Zr–O bond scission in Zr(OH)3-OZr(OH)3, a molecular model of ZrO2, via acidic hydrolysis with H3O⁺ in water, 2 more waters included explicitly, 1 mol dm⁻³ etchant, proceeds by hydrolysis by LC-ωPBE-D3(BJ)/SMD//B3LYP-D4 (remark: this method missed its lab check; the metal has fewer neighbors than in many solids, so may react far more easily than its film; the metal may hold too few waters; ωB97M-V's barriers on metals are below measured ones; forms with a further bridge, which can be much lower, were left out) -> overall free-energy barrier ΔG‡ (25 °C, largest climb from the reactants or any earlier minimum) 46.4 kJ/mol, log10 of the reaction rate per bond in 1/s from the Eyring equation at 25 °C with 1 M etchant 4.7
the reaction Al(CH3)3I* → Al(CH3)2I* + CH3* on Al/Cu-terminated θ-CuAl2(101) by harmonic transition-state theory on optB88-vdW//rev-vdW-DF2 (remark: the same calculation in rev-vdW-DF2 missed its lab check on barriers) -> log10 of the forward rate constant in s⁻¹ at 200 °C 5.8, log10 of the forward rate constant in s⁻¹ at 300 °C 7.0, log10 of the forward rate constant in s⁻¹ at 400 °C 7.9
a single Mn adatom on bare NiAl(110) by r2SCAN+rVV10 -> minimum adatom–Ni distance at the TS of the lowest-barrier hop 2.27 Å, adatom z coordinate at the saddle point of the easiest hop, with the clean surface's topmost atom at z = 0 1.95 Å, net Bader charge at the saddle point of the lowest-energy hopping path 0.45 e, abs(μ_spin) on the adatom (Hirshfeld, easiest-hop saddle) 4.84 μB
layered hexagonal (held flat) GaN with Sr on 4.17% of the cation sites and Zr on 4.17% of the cation sites, stress-free, one quasi-random Ga44Sr2Zr2N48 cell by HSE06 on r2SCAN+rVV10 geometries (remark: this method missed its lab check) -> calculated energy gap (counting any defect levels) 2.54 eV
hydroxylated monoclinic HfO2(-111), with 2.3 terminal OH and 2.3 bridging OH per nm², then modified (OH replaced by Cl: 3.1 per nm²), recoil ejection of HfCl from the surface, kick along the outward normal to the group HfCl as a whole with ligands that it shared with its neighbours, which has 6 Hf-O, 1 Hf-Cl and 1 Cl-Hf bonds to the surface and whose Hf lies 2.51 Å below the highest atom, 1.31 nm² cell at 0 K, one trajectory after a recoil of 24.47 eV by r2SCAN molecular dynamics -> change in potential energy ΔU at t = 95.8 fs 9.84 eV, change in potential energy ΔU at t = 115.3 fs 12.64 eV, change in potential energy ΔU at t = 137.8 fs 14.15 eV, change in potential energy ΔU at t = 161.8 fs 14.87 eV, change in potential energy ΔU at t = 187.3 fs 16.00 eV, change in potential energy ΔU at t = 214.3 fs 16.46 eV
H/Si(111) (initially one H atop each surface Si) with 5.2 × 10¹⁴ cm⁻² of added HCl, recoil ejection of SiCl3 from the surface, kick along the outward normal to the group SiCl3 as a whole, which has 1 Si-Si bond to the surface and whose Si lies 1.72 Å below the highest atom, 1.15 nm² cell at 0 K, one trajectory after a recoil of 6.102 eV, the departing fragment being the kicked atoms with any ligands that hung on them, less any that have broken away by r2SCAN molecular dynamics -> rise of the departing fragment at 185.59 fs 3.51 Å
cubic diamond (C), nearest-neighbor O(C)–S(C) pair, charge +2, atom: O with 3 C at 1.52 Å, part of the defect by PBEsol ΔSCF on r2SCAN geometries (remark: such values missed their lab check; one k-point can split like atoms by about 0.3 eV) -> ΔE_B(O 1s) relative to O_i (q = 0) 3.56 eV
CoCp(CO)2 adsorbed on W(110), with half a layer of O in threefold hollows (2×1), coverage 0.88 per nm², intact by r2SCAN+rVV10 (remark: at best metastable, as a reacted form is lower in r2SCAN+rVV10) -> net Bader charge of the adsorbate -1.56 e, ΔΦ -0.83 eV
adsorbed Pt monomer on compressively strained Cu(110) (1.5%, biaxial) by DFT (PBEsol) (remark: the same calculation in r2SCAN+rVV10 missed its lab check on metal adatoms) -> E_ad, free-atom reference (negative for exothermic adsorption) -6.030 eV
non-crystalline Ga-Zn oxide of metal composition Ga:Zn = 5:1, O atom (bonded to 3 Ga; to 3 Ga and 1 Zn without the defect; 2.78 Å from the defect) at an O vacancy (charge 0; the missing O was bonded to 3 Ga and 1 Zn; nearest metals Ga at 1.6 Å, Ga at 1.8 Å, Ga at 2.1 Å, Zn at 2.7 Å and Ga at 3.5 Å) by HSE06 on r2SCAN geometries (remark: such values missed their lab check; a learned potential made the glass) -> C_Q(¹⁷O) 3.87 MHz
Ga7AlAs8 (F-43m), Ba on Ga's site, an ordered alloy, on the 24g site with 4 As neighbours at a mean 2.46 Å by G0W0 from r2SCAN + r2SCAN relaxation energies (remark: not converged with the cell's size; spin-orbit coupling matters here, and is left out; not checked against measurements) -> donor level (0/1+) above E_v 0.55 eV
clean (010) face of orthorhombic NiSi (Pnma, shortest axis b), I atom (bonded to Hf, and to Ni of the surface; one of 2 alike) of intact adsorbed HfI4, at a coverage of 0.89/nm² by RPBE ΔSCF on r2SCAN+rVV10 geometries (remark: its lab check passed, but had no case like this; the thin slab distorts; the surface is metastable, as it has a lower form; partly dissociated, with a bond stretched by over 18%; at best metastable, as a reacted form is lower) -> BE(I 3d5/2) relative to the Fermi edge with single-line experimental calibration 619.38 eV
β-Si3N4(0001) covered with NH2 (6.0 nm⁻²) and NH (6.0 nm⁻²), band of the Si-Cl stretch of Cl bonded to Si (one mode per cell) at the reacting site after the step N-H* + SiMe3Cl → N-SiMe2Cl* + CH4, cell area 1.5 nm² by DFT (PBEsol) (remark: not checked against measurements; the product may have lower forms; less sure, as it couples to atoms that were held; rough, from few k-points) -> I_IR per cell (in-plane, x + y) 88 km/mol
beta-Ga2O3 (C2/m), N on O's site next to a vacancy of Ga, on the Ga site with 4 O neighbours at a mean 1.84 Å and the O site with 3 Ga neighbours at a mean 1.87 Å, net spin 0 μB at charge -2 and 1 μB at charge -3 by HSE06 hybrid DFT (remark: one charge is never the lowest (negative U); a lower electronic state was found; the pair isn't bound at some charges; other motions may carry the capture; one vibration describes it poorly; the host also self-traps holes; from an extrapolated curve; such barriers missed their lab check, and real ones can be far lower) -> hole capture barrier from Marcus theory (initial charge state -3) 0.00 eV
cubic O3Y2, nearest-neighbor N(O)–N(O) pair, charge +2, spin 1, about C2 symmetry, nucleus: O with 4 Y at 2.28 to 2.32 Å, 2.92 Å from the atom with the most spin, mean of 2 alike by r2SCAN on HSE06 geometries -> ¹⁷O quadrupolar coupling constant C_Q -0.97 MHz, spin density integrated over the atom's Voronoi cell 0.017 electrons
α-quartz O2Si (No. 154), nearest-neighbor P(Si)–V(Si) pair, μ_tot(q = 0) = 1 μB, μ_tot(q = -1) = 0 μB, q = 0 in a metastable atomic configuration by DD-r2SCAN (remark: such values missed their lab check) -> vertical emission energy for radiative electron capture at charge state 0 4.90 eV, vertical photoionization energy for electron emission from charge state -1 8.57 eV, classical (Franck-Condon) emission energy for radiative hole capture at charge -1 2.01 eV, vertical photoionization energy for hole emission from charge state 0 5.68 eV
non-crystalline In-Zn oxide of metal composition In:Zn = 1:3, Zn atom (bonded to 4 O; 2.75 Å from the defect) at interstitial H (charge -1; as H on metal; nearest metals In at 1.8 Å, Zn at 2.5 Å, Zn at 2.6 Å, Zn at 2.7 Å and Zn at 3.2 Å) by LAK on r2SCAN geometries (remark: such values missed their lab check; a learned potential made the glass; usually not the lowest form at this charge) -> C_Q (e²qQ/h) of ⁶⁷Zn -21.8 MHz
rutile TiO2 (P42/mnm), Cu on Ti's site, net spin 1 μB at charge -2 and 0 μB at charge -3 by HISS (remark: depends on the cell's size; the host also self-traps holes; such values missed their lab check) -> classical (Franck-Condon) emission energy for radiative hole capture at charge -3 2.73 eV
hydroxylated α-phase Al2O3 (1-102) bearing 4.1/nm² terminal OH and 4.1/nm² bridging OH, ordered monolayer of the aminosilane C22H49NSi (O-H* + R-SiMe2(NMe2) → O-SiMe2R* + HNMe2, R = octadecyl), 2-molecule cell, 2.74 molecules/nm² by rev-vdW-DF2 (remark: this kind of calculation missed its lab check; such changes were mostly too negative) -> coating-induced work function change Δφ from the vacuum level shift under flat-band conditions 0.15 eV
clean Ru(0001), band of the bend of SiH bonded to three Ru (mixed with the antisymmetric stretch of H bonded to Ru and Si; the 2nd highest in wavenumber of 3 such; one mode per cell) at the reacting site before the step Cl* + SiH3* → SiH3Cl (earlier: SiH3Cl dissociates at its bond to Cl), cell area 1.0 nm² by DFT (PBEsol) (remark: not checked against measurements) -> out-of-plane IR intensity per cell 0.8 km/mol
O4SiZr (No. 141), nearest-neighbor V(O)–H(i) pair, charge +1, Cs symmetry, local vibrational mode: the 2nd highest of 2, a bend or wag of H across its bond to Si, in a phonon gap by r2SCAN meta-GGA (remark: the H fills the vacancy) -> KE(defect H)/KE(mode) 0.88, fractional contribution to the mode kinetic energy from a Si neighbour 1.52 Å away from the H of the defect 0.03, angle of the mode eigenvector to the crystallographic c axis at the defect's hydrogen atom 90 degrees
CMo (No. 187), Sn solute, rich limits from the elemental reference phases or the onset of spontaneous vacancy formation, neglecting secondary compound phases by r2SCAN meta-GGA (remark: not checked against measurements) -> Q_int (equilibrium, Mo-rich, from the most stable site) 9.22 eV, Q_int (equilibrium, C-rich, from the most stable site) 9.64 eV
CoH(PF3)(ads) → CoH(ads) + PF3(ads) on mixed-terminated (Co/Si) CoSi2(110) by rev-vdW-DF2 (remark: this method puts whole depositions too far uphill) -> reaction energy relative to isolated adsorbed species, without coadsorbate interactions -0.75 eV
non-crystalline Ga-Zn oxide of metal composition Ga:Zn = 1:1, O atom (neighbours Ga at 1.80 Å (which has 4 O), Ga at 1.84 Å (4 O), Zn at 2.30 Å (3 O); 3.47 Å from the defect) at an O vacancy holding one H (charge -1; as H on metal; the missing O was bonded to 1 Ga and 3 Zn; nearest metals Zn at 1.7 Å, Ga at 1.7 Å, Zn at 1.8 Å, Zn at 2.1 Å and Zn at 3.7 Å) by r2SCAN ΔSCF (remark: not checked against measurements; a learned potential made the glass; it may ionize in a larger cell; metals trap two of the electrons; without the cell's charged background, about 0.2 eV higher per unit of positive charge) -> O 1s binding energy relative to the average for oxygen in the defect-free film -0.38 eV
InMe3 adsorbed on bare WC(0001), ending in W, coverage 1.14 per nm², reacted: split into InCH3 (on W) and 2 × CH3 (on W), 2 In-C bonds opened by vdW-DF2 (remark: the same calculation in r2SCAN+rVV10 missed its lab check) -> ΔE_ads, reactive, from the gas phase (exothermic < 0) -3.02 eV
freestanding GaN thin film with (110) surfaces and 9 cation layers derived from the Fm-3m rocksalt structure, before adsorption by r2SCAN+rVV10 (remark: this method missed its lab check; it may have no barrier to the lower form; only metastable) -> Δd_1,2/d_bulk (cation layers counted from the surface, average of both surfaces) -12.9 %, Δd_2,3/d_bulk (cation layers counted from the surface, average of both surfaces) 9.4 %, Δd_3,4/d_bulk (cation layers counted from the surface, average of both surfaces) -3.6 %, Δd_4,5/d_bulk (cation layers counted from the surface, average of both surfaces) 1.1 %
amorphous GeS2 network, reaction Ge-S + HCl → Ge-Cl + H-S of one molecule with one Ge-S bond, one typical scissile bond of 2.27 Å in the bare host, first coordination shell of the Ge to be attacked: 4 S, of the leaving S: 2 Ge subtending 82° by r2SCAN+rVV10 (remark: a learned potential made the glass) -> Bader charge on Ge at the site of attack 1.38 e, atoms-in-molecules (AIM) net charge of the leaving sulfur -0.74 e
C-substituted AlP (F-43m, P-site dopant fraction 6.25%, dopant concentration 1.5×10²¹ cm⁻³), periodically repeated neutral dopants, lattice constants fixed at the undoped r2SCAN values, no SOC by r2SCAN meta-GGA (remark: not checked against measurements) -> impurity scattering potential for holes (rms matrix element times cell volume) at q = 0.81 Å⁻¹ and 0.16 eV from the valence band edge 25 eV Å³
reactant complex of the gas-phase protolysis ScCp2Cl + CH3OH → Sc(CH3O)CpCl + CpH, total electron spin 0 by ωB97X-D3(BJ) -> r(H–C) for the bond made in the reaction 3.28 Å, Mayer bond order of the new H–C bond made by the reaction 0.00
NH3(ads) on Br-precovered Mo(321) with an Br areal density of 6.3 × 10^14 cm⁻², surface cell area 1.11 nm² by r2SCAN+rVV10//rev-vdW-DF2 (remark: the same calculation in rev-vdW-DF2 missed its lab check on clean surfaces; the layer rearranges into a higher form than its reference, and a lower one may exist) -> adsorption energy E_ads (negative = bound) -1.20 eV, weakening of adsorption relative to the clean surface (positive if weaker) 0.09 eV
amorphous In-Ga-Zn oxide (In:Ga:Zn = 2:3:1), O atom (bonded to 1 In, 2 Ga and 1 Zn; 3.35 Å from the defect) at interstitial H (charge +1; as a hydroxyl; nearest metals Ga at 2.4 Å, Ga at 2.5 Å, In at 2.7 Å, Ga at 2.9 Å and Ga at 3.0 Å) by r2SCAN meta-GGA (remark: not checked against measurements; a learned potential made the glass; without the cell's charged background, about 0.2 eV higher per unit of positive charge; with the core hole its sign may differ) -> initial-state O 1s core-level binding energy shift relative to the O average in the defect-free film 0.27 eV, O 1s binding energy shift in the initial-state approximation, relative to the same atom without the defect 0.30 eV
gaseous Cu(acac), name: (acetylacetonato)copper by G0W0@ωB97X-D3(BJ)//ωB97X-D3(BJ) (remark: not checked against measurements) -> E_B of occupied level 7 (numbered from the HOMO, degenerate levels grouped) 11.1 eV, E_B of occupied level 8 (numbered from the HOMO, degenerate levels grouped) 12.5 eV, E_B of occupied level 9 (numbered from the HOMO, degenerate levels grouped) 12.9 eV, E_B of occupied level 10 (numbered from the HOMO, degenerate levels grouped) 13.7 eV, E_B of occupied level 11 (numbered from the HOMO, degenerate levels grouped) 13.7 eV, E_B of occupied level 12 (numbered from the HOMO, degenerate levels grouped) 14.2 eV